- NZnZr3 in Pmmm, orthorhombic: r2SCAN+rVV10 formation energy per atom -0.88 eV atom⁻¹
- GdKPo2 in P63/mmc, hexagonal: PBEsol (remark: without LO-TO splitting) highest optical phonon frequency at Γ 142 cm^-1
- Pt2Ni2CuRu3 in Fmmm, -1% biaxial strain in the (001) plane: PBEsol (remark: without LO-TO splitting) highest optical phonon frequency at Γ 275 cm^-1
- MgS in P63mc, started as P63mc: GLLB-SC calculated energy gap 6.35 eV
- CuInTiZn in Pmmm, orthorhombic: PBEsol isotropic aggregate VS 2.580 km/s, Debye temperature from elastic wave velocities 343.8 K
- L12 CrPt3 in Pm-3m, cubic: HSEsol lowest optical phonon frequency at Γ (imaginary shown as negative) 128.4 cm^-1
- Mg6HgSe3Te4 in R3m: HSE06 formation energy per atom -1.05 eV atom⁻¹
- N3TaZr2 in Immm, orthorhombic: PBEsol lowest optical phonon frequency at Γ (imaginary shown as negative) 89.57 cm^-1